Simulation summary

Task: estimate the LDA result for the (010) surface of IrSb2 (P21/c) (13.1 Å film) (remark: doubtful: it includes the strain energy of another functional's geometry).
Answer: surface energy σ 1.45 J m⁻²

Task: estimate the HSE06 result for a neutral vacancy on the molybdenum sublattice in tetragonal NbMoN (P4/nmm) (24-atom supercell).
Answer: density of states N(E) averaged over approximately E_F ± 0.4 eV 0.323 states/eV per atom

Q: What does PBEsol give for cubic V₂MoOs (Fm3̄m)?
A: The cell volume per atom is 13.6 Å³ per atom.

Q: What does GAM give for trigonal CsHgTlCl₆ (P312)?
A: The m_e* is 0.85 m_0.